First-principles data

ωB97M-V//ωB97X-D3(BJ) predicts that the gas-phase dissociation CF2ClCF2Cl⁺ (much stretched) → CF2Cl⁺ + CF2Cl (parent molecule: 1,2-dichlorotetrafluoroethane) (remark: not checked against measurements; DFT may falsely share the charge between the ion's pieces) has a dissociation energy D_0 of 0.78 eV. r2SCAN-D4//ωB97X-D3(BJ) predicts that gaseous OsMe⁻ (triplet, anion of: methylosmium) (remark: the singlet is spin-contaminated, so the true gap is probably about twice this; a ground state's spin is unsure) has a singlet–triplet electronic energy gap (ES − ET) of 0.42 eV. B2GP-PLYP-D3(BJ)//ωB97X-D3(BJ) predicts that the gas-phase dissociative electron attachment e⁻ + CoOF2 → CoOF⁻ + F (remark: not checked against measurements) has a 0 K thermochemical threshold energy of 0.74 eV. PBEsol (partly with r2SCAN force constants) + T-matrix and Boltzmann transport predicts that a substitutional N impurity at the O site (NO) in beta-Ga2O3 (3-fold O site (bonded to 2 tetrahedral Ga), q = +1, off-site N, without phonon–carrier scattering, defect density 1e20 cm⁻³, within the RTA at 300 K) (remark: the same calculation in r2SCAN missed its lab check on dopants that give free carriers; the defect's scattering is probably a little low) has a ν at 50% cumulative κL of 2.1 THz and a phonon MFP Λ at κ_cum/κL = 50% of 82 nm. rev-vdW-DF2 predicts that WOCl4 (space group I4) (remark: has imaginary modes) has a minimum Cl-Cl distance of 3.236 Å, a minimum Cl-O distance of 2.961 Å, a minimum Cl-W distance of 2.305 Å and a minimum O-W distance of 1.751 Å. rev-vdW-DF2 predicts that solid Hf(C9H13)(C5H5)Cl2 (C9H13 has SMILES CCCCc1ccc[cH-]1) (molecular crystal, space group Pna21, 4 formula units per primitive cell, hypothetical packing copied from the Zr analogue) has a ρ of 2.021 g/cm^3, a shortest cell axis length of 6.579 Å, a second-largest lattice constant of 10.370 Å and a max(a, b, c) of 20.993 Å. r2SCAN+rVV10 predicts that the reaction Hacac → C5H7O2* + H* (by C-H scission, with the H going to the surface's N; Hacac = acetylacetone (enol)) on bare TiN(100) slab (A = 1.16 nm² per cell) (remark: not checked against measurements) has a final-state energy with products adsorbed, relative to reactants at infinite separation of -1.25 eV. HSE06 predicts that a pair made of Ge at a substitutional site and a lattice vacancy (GeSi–VSi) in Si (charge +1, spin 1/2, about Cs symmetry, nucleus: Si with 3 Si at 2.34 to 2.37 Å, 3.86 Å from the atom with the most spin, mean of 2 alike) (remark: sensitive to the k-mesh; rough, as it's sensitive to the k-mesh; the isotropic part lacks core polarization) has a ²⁹Si isotropic hf coupling (Axx + Ayy + Azz)/3 of -22.2 MHz and an anisotropic part b of the silicon-29 hyperfine interaction (where A∥ = a + 2b) of -1.88 MHz. LC-ωPBE-D3(BJ)/SMD//B3LYP-D4 with no outer waters gives the aqueous conversion of [Zn(C6H5O7)(H2O)3]⁻ (octahedral, singlet, ligand bound by 1 alcohol OH and 2 carboxyl O, protonated at coordinated alcohol O) to [Zn(C6H5O7)(H2O)2]⁻ (trigonal bipyramidal, singlet, ligand bound by 1 alcohol OH and 2 carboxyl O, protonated at coordinated alcohol O) (balanced by liquid water; ligand, in any protonation state: citrate) (remark: not checked against measurements) a Gibbs energy change under standard-state conditions at 25 °C of 0.6 kJ mol⁻¹. RPBE ΔSCF on r2SCAN+rVV10 geometries gives a Ta atom (bonded to 5 F, and to Ni of the surface) of intact adsorbed TaF5 on bare NiAl(110) (coverage 1.08 per nm²) (remark: not checked against measurements; less sure for a transition metal in a compound) a work-function-corrected Ta 4f7/2 binding energy shift vs. Ta with 5 bonded F neighbours in TaF5 vapour (Φ of the adsorbate-free surface added) of -5.18 eV. r2SCAN predicts that AlAs (space group F-43m) (stretched along [110], otherwise unconstrained) has an elastic strain energy per atom under a tensile strain of 1% of 0.8 meV atom⁻¹, an elastic strain energy per atom under a tensile strain of 2.5% of 5.1 meV atom⁻¹, an elastic strain energy per atom under a tensile strain of 5% of 19.4 meV atom⁻¹, an elastic strain energy per atom under a tensile strain of 7.5% of 41.5 meV atom⁻¹, an elastic strain energy per atom under a tensile strain of 10% of 70.4 meV atom⁻¹ and an elastic strain energy per atom under a tensile strain of 12.5% of 104.8 meV atom⁻¹. B2GP-PLYP-D3(BJ)//ωB97X-D3(BJ) gives the gas-phase electron-impact dissociative ionization FeCl3 + e⁻ → Cl⁺ + FeCl2 + 2e⁻ (remark: not checked against measurements) a 0 K thermochemical threshold energy of 15.04 eV. PBEsol at r2SCAN's lattice predicts that a pair made of a substitutional F impurity at the O site and a substitutional N impurity at the O site (FO–NO) in ZrHfO4 (space group Pc) (polar orthorhombic phase, Hf and Zr in alternate (001) planes, charge +2, at a 3-fold site of O, C1 symmetry, local vibrational mode: the only one) (remark: its lab check passed, but had no case like this; the structure may be metastable in r2SCAN; may lie within the host's longitudinal optical band) has a harmonic wavenumber of 803 1/cm. HSE06 on r2SCAN geometries gives an H atom (of a hydroxyl; nearest O at 0.985 and 1.75 Å; its O has In at 2.15 Å (which has 6 O), In at 2.19 Å (5 O), Zn at 2.42 Å (5 O)) at interstitial H (charge +1; as a hydroxyl; nearest metals In at 2.4 Å, In at 2.6 Å, Ga at 2.6 Å, Ga at 2.6 Å and Zn at 2.7 Å) in In-Ga-Zn oxide (amorphous, 3:2:1 metal atomic ratio) (remark: such values missed their lab check, which had only other elements; a learned potential made the glass) a C_Q (e²qQ/h) of ²H of 0.233 MHz and a quadrupole asymmetry parameter η of 0.07. transition-state theory on HSE06-D3(BJ)//r2SCAN+rVV10 predicts that the reaction S-H* + MoO2Cl2 → S-MoO2Cl* + HCl (first ligand exchange) on zinc-blende ZnS(110), with one H2S for each top Zn, a third of them split into SH and H (1.22 nm² cell) (remark: r2SCAN+rVV10 missed its lab check on barriers; the reference surface relaxed to a lower form) has a log10(k/s⁻¹) from the adsorbed state at 400 °C of 7.4. r2SCAN predicts that a Zn atom (bonded to 4 O; 2.66 Å from the defect) at interstitial H (charge +1; as a hydroxyl; nearest metals Zn at 2.5 Å, In at 2.5 Å, Zn at 2.7 Å, In at 2.8 Å and Ga at 3.5 Å) in In-Ga-Zn oxide (amorphous, 3:1:2 metal atomic ratio) (remark: such values missed their lab check; a learned potential made the glass; includes a lasting rearrangement of the glass) has a C_Q (e²qQ/h) of ⁶⁷Zn of -18.5 MHz and a quadrupole asymmetry parameter η of 0.30. ωB97M-V//ωB97X-D3(BJ) gives the gas-phase bond fission of CHF2CF2CHF2 yielding CHF2CF2CF2 + H (parent molecule: 1,1,2,2,3,3-hexafluoropropane) (remark: not checked against measurements) a bond dissociation energy (BDE) at 0 K of 4.35 eV. optB88-vdW//rev-vdW-DF2 gives the reaction SiClOH* → OH* + SiCl* on Si-terminated Mo3Si(110) (remark: not checked against measurements) a ΔE of reaction with adsorbates at infinite separation of 0.24 eV. RPBE-D3//r2SCAN+rVV10 gives Y(EtCp)3 adsorbed on α-cristobalite SiO2(101) with 4.9 single silanols per nm² (molecular adsorbate, areal density 0.61 nm⁻²) (remark: the same calculation in r2SCAN+rVV10 missed its lab check) an E_ads (negative for stable adsorption) of -1.03 eV. r2SCAN+rVV10 predicts that Ta(110) under 3% of biaxial tension has a d-band centre of top-layer Ta with respect to EF of 1.22 eV. r2SCAN ΔSCF predicts that a substitutional Se impurity at the O site (SeO) in ZnGaInO4 (space group P2/m) (Ga and Zn ordered in rows, charge 0, on the O site with 1 Ga at 1.94 Å and 3 In at 2.21 to 2.23 Å, atom: In with 5 O at 2.11 to 2.29 Å and 1 Se at 2.52 Å, 2.5 Å from the defect) (remark: such values missed their lab check, which had only other elements) has an In 3d core-level shift relative to the same site in the perfect crystal of -0.01 eV, an In 3d core-level binding energy shift relative to the average over In sites in the perfect crystal of 0.01 eV, an initial-state In 3d binding-energy shift with respect to the corresponding site in the pristine crystal of 0.17 eV and a final-state contribution to the In 3d core-level shift relative to the same site in the perfect crystal of -0.18 eV. binary-encounter-Bethe (BEB) theory on Hartree-Fock orbitals with an ωB97M-V threshold gives gaseous SiHFCl2 (name: dichlorofluorosilane) (remark: not checked against measurements) a Maxwellian electron-impact ionization rate coefficient at Te = 2 eV of 8.4e-17 m³/s, a Maxwellian electron-impact ionization rate coefficient at Te = 3 eV of 1e-15 m³/s, a Maxwellian electron-impact ionization rate coefficient at Te = 5 eV of 8.9e-15 m³/s and a Maxwellian electron-impact ionization rate coefficient at Te = 10 eV of 5.6e-14 m³/s. ωB97M-V//PBE0-D3(BJ) gives the gas-phase reaction TeH(NEt2) → TeH2 + EtN=CHMe (remark: not checked against measurements) a 298 K reaction enthalpy of 18.7 kJ mol⁻¹, a Gibbs free energy change of the reaction at 298 K and 1 bar of -31 kJ mol⁻¹, a Gibbs free energy change of the reaction at 500 K and 1 bar of -65 kJ mol⁻¹ and a Gibbs free energy change of the reaction at 700 K and 1 bar of -99 kJ mol⁻¹. RPBE on rescaled r2SCAN geometries gives an isolated 0.7 nm thick (10-10) slab of Ru (space group P63/mmc) (6-atomic-layer film, two Ru-terminated surfaces, each with a first interlayer distance of 0.78 Å as cleaved, 8.7 O adatoms per nm² in an ordered array on the upper one) (remark: functionals differ widely on its moments) a maximum atomic magnetic moment of 0.29 μ_B, a lowest signed atom-resolved magnetic moment (positive along the largest moment) of 0.00 μ_B and a net total of the atom-resolved magnetic moments (7-atom cell) of 0.43 μ_B. r2SCAN gives substitutional N at the O site in a-InGaZnO with In:Ga:Zn = 1:1:4 (charge +1, as N bonded to an O, with O bonded to Zn at 1.89 Å, In at 2.17 Å, and N bonded to Zn at 1.93 Å, Zn at 2.00 Å, Zn at 2.02 Å, Zn at 2.49 Å) (remark: a learned potential made the glass) a R_O-N of 1.533 Å, an ω_max of the defect (harmonic, host fixed) of 754 1/cm, a QTAIM charge of that O atom of -0.89 e and a QTAIM charge of that N atom of -0.87 e. r2SCAN+rVV10 gives the reaction MoO2Cl2 → MoO2Cl* + Cl* at a full inhibitor layer of acetic acid (bound by AcOH → C2H3O2* + ½ H2; 6.8 per nm²), less one molecule per cell, on Co (0001), bare (A = 1.47 nm² per cell) (remark: not checked against measurements; the inhibitors move aside, over an unknown barrier) an ETS − E(separated reactants) of -1.62 eV, an activation barrier from the adsorbed state of 0.06 eV and a final-state energy with products adsorbed, relative to reactants at infinite separation of -1.93 eV. r2SCAN + transition-state theory with a kT/h prefactor predicts that an N dangling bond (backed by two Si) near the interface of nitrided SiO2 on Si0.75Ge0.25(110) strained to Si (0.3 Å into the amorphous SiO2 from interface 2, total charge +1, reaction: N-H → bare N + H in a nearby bond) (remark: one path at one site in one model; the bonds that change differ from those named; a carrier stays in the bands, so the reacting atoms have another charge; not checked against measurements) has a common logarithm of the forward rate coefficient in s⁻¹, with zero-point correction, at 125 °C of -23.5 and a common logarithm of the forward rate coefficient in s⁻¹, with zero-point correction, at 400 °C of -8.4. r2SCAN gives Cl substituting for Ti at the coincidence interface of C54 TiSi2(001) with bcc Ta(110) (substituting for Ti 0.9 Å from the interface plane, one solute atom per 1.18 nm², matched at 6:15 surface cells, rotated by 10.7°, Ta strained by 1.6% and 0.2%, with a the shortest axis and c the longest) (remark: not checked against measurements; an idealized interface, with no sites tried inside the Ta) an E_seg vs. substitutional solute in bulk TiSi2 (E_seg < 0: segregation favored) of -2.83 eV. ωB97M-V//r2SCAN+rVV10 predicts that the etch step HBr(g) → Br (on 2 Sr) + H (on 1 O) (HBr splitting its H-Br bond, starting over Sr and O) on bare SrO-terminated tetragonal SrTiO3(001) (surface area of 1.21 nm² per cell) (remark: not checked against measurements) has a reaction energy from the separated reactants to the product of -2.90 eV. ωB97M-V/SMD//B3LYP-D4 with no outer waters predicts that the aqueous conversion of [In(CH2N5)(CH3N5)(OH)(H2O)3]⁺ (octahedral, singlet, ligand bound by 2 ring N, protonated at ring N) to [In(CH3N5)2(OH)2(H2O)2]⁺ (octahedral, singlet, ligand bound by 2 ring N, protonated at ring N ×2) (balanced by liquid water; ligand, in any protonation state: 5-aminotetrazolate) (remark: not checked against measurements) has a Gibbs energy change under standard-state conditions at 25 °C of 0.7 kJ mol⁻¹. rev-vdW-DF2 on r2SCAN+rVV10 geometries predicts that Ir adatom on freestanding perfect graphene, biaxially stretched by 6% (remark: not checked against measurements) has a permeation barrier across the sheet, referenced to the landing site of 2.50 eV. r2SCAN with a full core hole gives an O atom (neighbours Ga at 1.84 Å (which has 4 O), Zn at 2.06 Å (5 O), Zn at 2.08 Å (5 O), Zn at 2.15 Å (4 O)) in In-Ga-Zn oxide (amorphous, 1:1:2 metal atomic ratio) (defect-free, melt-quenched sample 3, broadened by 1 eV, energy scale aligned to the experimental peak of ZnO) (remark: such values missed their lab check; a learned potential made the glass) an O K-edge absorption onset at a cross section of 0.25 Mb of 532.10 eV, an O K-edge XAS centroid (528–548 eV) of 538.34 eV, an O K-edge XAS peak position (1st of 2 peaks) of 535.9 eV and a position of the 2nd of 2 oxygen K-edge absorption peaks of 540.2 eV.